## clean GaAs(110) slab, N atom (in NH2; bonded to 2 H, and to Ga of the surface) of the adsorbed product of the step NH3 → NH2* + H* (NH3 dissociates at a bond to H), at a coverage of 0.74/nm²
PBEsol ΔSCF on r2SCAN+rVV10 geometries results
remark: its lab check passed, but had no case like this; the product may have lower forms
binding energy E_b of the nitrogen 1s level with respect to the vacuum level of the surface without adsorbates (calibrated to one measured line): 401.94 eV

## the reaction Ru(PF3)* → Ru* + PF3* on Al/Ru-terminated RuAl(110)
harmonic transition-state theory on optB88-vdW//rev-vdW-DF2 results
remark: the same calculation in rev-vdW-DF2 missed its lab check on barriers
200 °C forward rate constant, log10(k/s⁻¹): 9.1
300 °C forward rate constant, log10(k/s⁻¹): 9.6
400 °C forward rate constant, log10(k/s⁻¹): 10.0
log10 of the backward rate constant in site⁻¹ s⁻¹ at 300 °C and unit coverages: 5.0

## O penetration into Ir(111), 1.7 O atoms/nm², from the lowest-energy site within 2.15 Å below the surface to the lowest-energy site at a depth of 2.15–4.3 Å
rev-vdW-DF2 results
remark: not checked against measurements; magnetic, but relaxed without spin; the saddle leads to a state with a displaced host atom; not the effective barrier, as the route passes a lower minimum that would trap the atom
transition-state energy relative to the initial state, excluding zero-point energy: 3.20 eV

## In2O3 (amorphous), O atom (bonded to 4 In; 2.46 Å from the defect) at an O vacancy holding two H (charge +2; as one H on metal and a hydroxyl; the missing O was bonded to 4 In; nearest metals In at 2.1 Å, In at 2.1 Å, In at 2.4 Å, In at 2.6 Å and In at 3.5 Å)
LAK on r2SCAN geometries results
remark: such values missed their lab check; a learned potential made the glass
¹⁷O QCC (C_Q): -1.79 MHz

## ScF3(100) at its fivefold site, ligand transfer F* + BCl3 → Cl* + BFCl2, which hands Cl to a top Sc atom (originally bonded to 5 F), 1.62 nm² cell
RPBE//r2SCAN+rVV10 results
remark: r2SCAN+rVV10 missed its lab check on barriers; a higher saddle may lie on the way; a lower path may exist; a more strongly bound state lies off this path
effective barrier including desorption, defined as the largest rise from any state to a later state: 0.27 eV

## gaseous InMe(iPr), name: isopropyl(methyl)indium
G0W0@ωB97X-D3(BJ)//ωB97X-D3(BJ) results
remark: not checked against measurements
IE of occupied level 1, numbered from the top with degenerate levels merged: 6.8 eV
IE of occupied level 2, numbered from the top with degenerate levels merged: 8.3 eV
IE of occupied level 3, numbered from the top with degenerate levels merged: 8.9 eV
IE of occupied level 4, numbered from the top with degenerate levels merged: 11.5 eV
IE of occupied level 5, numbered from the top with degenerate levels merged: 12.0 eV
IE of occupied level 6, numbered from the top with degenerate levels merged: 12.1 eV

## amorphous In-Ga-Zn-O (In:Ga:Zn = 1:3:6), Zn atom (bonded to 4 O; 3.74 Å from the defect) at an O vacancy holding one H (charge -1; as H on metal; the missing O was bonded to 1 Ga and 2 Zn; nearest metals Ga at 1.8 Å, Zn at 1.9 Å, Zn at 2.5 Å, Ga at 2.9 Å and Zn at 3.4 Å)
HSE06 on r2SCAN geometries results
remark: such values missed their lab check; a learned potential made the glass; it may ionize in a larger cell; metals trap two of the electrons, and in HSE06 such forms are almost never as stable as charge +1
⁶⁷Zn quadrupolar coupling constant C_Q: -26.8 MHz

## rhombohedral Bi2Te3 [#166], In_{Bi}
HSE06 results
remark: spin-orbit coupling matters here, and is left out; a charge may not be stable; this method missed its lab check
transition level ε(0/1−) measured from the VBM: 0.84 eV
transition level ε(0/1−) measured down from the CBM: 0.03 eV
transition level ε(1−/2−) measured from the VBM: 0.86 eV
transition level ε(1−/2−) measured down from the CBM: 0.00 eV